First-principles data

Compound; Space group; System; Method; Remark; Result
vapor-phase conversion of MoO2Br2 and AlCl3 into MoO2BrCl and AlBrCl2 by exchange of ligands; -; -; collision-limit rate theory on PBE0-D3(BJ)//ωB97X-D3(BJ); "not checked against measurements; no saddle was found, and the real rate may be far lower"; "log10 of an upper bound on the rate constant in cm³ molecule⁻¹ s⁻¹ (100 °C, high-pressure limit) -9.9; log10 of an upper bound on the rate constant in cm³ molecule⁻¹ s⁻¹ (200 °C, high-pressure limit) -9.8; log10 of an upper bound on the rate constant in cm³ molecule⁻¹ s⁻¹ (300 °C, high-pressure limit) -9.7; log10 of an upper bound on the rate constant in cm³ molecule⁻¹ s⁻¹ (400 °C, high-pressure limit) -9.7"
stack of SiO2 on the polar faces of 4H-SiC; -; interface 1, the Si face, (0001), of 4H-SiC against SiO2; DFT (r2SCAN); "one small model of the interface; the same calculation in HSE06 missed its lab check"; "valence band offset (VBM of 4H-SiC less that of amorphous SiO2) 1.77 eV; conduction band offset (CBM of amorphous SiO2 less that of 4H-SiC) 1.99 eV"
In-Zn-O in the amorphous phase (In:Zn at. ratio 1:1); -; "O atom (bonded to 1 In and 3 Zn; 3.22 Å from the defect) at interstitial H (charge -1; as H on metal; nearest metals Zn at 1.7 Å, Zn at 1.8 Å, In at 2.8 Å, Zn at 2.9 Å and Zn at 3.1 Å)"; HSE06 on r²SCAN geometries; "such values missed their lab check; a learned potential made the glass; usually not the lowest form at this charge"; quadrupole coupling C_Q of ¹⁷O -3.00 MHz
beta-Ga2O3; C2/m; Os(Ga), lowest-energy configuration for each charge state; DD-r²SCAN; "the supercell may bias an open shell's anisotropy; not checked against measurements"; "slope of the formation energy with tensile biaxial strain in the (001) plane (charge +1, Fermi level at the valence band top) -64 meV/%; slope of the formation energy with tensile strain under uniaxial stress along [100] (charge +1, Fermi level at the valence band top) 7 meV/%"